Compound	Case	Functional	Remark	Result
amorphous Ga-Zn-O with Ga:Zn = 1:5	O atom (of those within 4 Å) whose 1s level changes most at an O vacancy (charge 0)	r2SCAN with half a core hole	such values missed their lab check; a learned potential made the glass; some sites include a lasting rearrangement of the glass	O K-edge XAS center-of-mass shift vs. the same atom with no defect (avg. of 28 sites) -0.04 eV; shift in the center of gravity of the O K-edge absorption spectrum relative to the same atom in the defect-free structure, lowest value among 28 sites -0.43 eV; O K-edge absorption centroid shift relative to the same atom without the defect, maximum over 28 sites 0.28 eV; O K-edge NEXAFS centroid shift scatter (1σ, N = 28 sites) 0.17 eV; average shift in the center of gravity of the O K-edge absorption relative to the same atom without the defect (8 sites with 1 Ga and 2 Zn nearest neighbors) 0.04 eV; average shift in the center of gravity of the O K-edge absorption relative to the same atom without the defect (6 sites with 1 Ga and 3 Zn nearest neighbors) -0.21 eV
amorphous In-Ga-O with In:Ga = 1:1	O atom (of those within 4 Å) whose 1s level changes most at an O vacancy (charge 0)	r2SCAN with half a core hole	such values missed their lab check; a learned potential made the glass; some sites may ionize in a larger cell; some sites aren't minima in HSE06; some sites include a lasting rearrangement of the glass	O K-edge XAS center-of-mass shift vs. the same atom with no defect (avg. of 32 sites) -0.17 eV; shift in the center of gravity of the O K-edge absorption spectrum relative to the same atom in the defect-free structure, lowest value among 32 sites -0.71 eV; O K-edge absorption centroid shift relative to the same atom without the defect, maximum over 32 sites 0.30 eV; O K-edge NEXAFS centroid shift scatter (1σ, N = 32 sites) 0.25 eV; shift of the O K-edge absorption centroid relative to the same atom without the defect, mean over the 5 sites bonded to 3 Ga -0.24 eV; average shift in the center of gravity of the O K-edge absorption relative to the same atom without the defect (11 sites with 2 In and 1 Ga nearest neighbors) -0.17 eV